| formula | space group | case | method | remark | result |
|---|---|---|---|---|---|
| beta-Ga2O3 | C2/m | Ca on Ga's site next to In on Ga's site, charge +1, spin 1, on the Ga site with 6 O at a mean 2.00 Å and the Ga site with 6 O at a mean 2.00 Å, about C1 symmetry, nucleus: O with 2 Ga at 1.90 to 2.07 Å and 1 Ca at 2.31 Å, 3.67 Å from the atom with the most spin | HSE | - | isotropic ¹⁷O HFCC -27.4 MHz; uniaxial hyperfine constant b of the oxygen-17 nucleus (A∥ = a + 2b) -62.8 MHz; ¹⁷O quadrupole coupling constant -14.0 MHz; η 0.58; net spin within the atom's Voronoi cell 0.846 electrons; atomic s spin population ρs (PAW sphere) 0.013 electrons |
| TaP | I41md | free-standing 1.7 nm diameter [100] nanowire, 48 atoms per repeat, as Ta24P24 | r²SCAN | magnetic here, unlike the bulk, perhaps spuriously | largest local magnetic moment on any atom 0.52 μB; lowest site magnetic moment (largest moment taken as positive) -0.38 μB; signed sum of atomic magnetic moments in the 48-atom cell 1.15 μB |
| pristine (001) surface of β-Mo2N | - | ordered monolayer of the amine C18H39N (R-NH2 → RNH2*, R = octadecyl), molecular coverage 3.69 nm⁻², 2 per periodic cell | optB88-vdW on rev-vdW-DF2 geometries | this kind of calculation missed its lab check; r2SCAN+rVV10's magnetism here may be an artefact; such changes were mostly too negative; noisy by about 0.05 eV | work function shift ΔΦ on coating -2.08 eV |
| h-BN | - | C-N pair (C_B–N_B), at the measured lattice, charge -1, atom: C with 3 N at 1.28 to 1.42 Å, part of the defect | PBEsol ΔSCF on r²SCAN geometries | such values missed their lab check | C 1s core-level shift with respect to C_N in the -1 charge state 5.55 eV |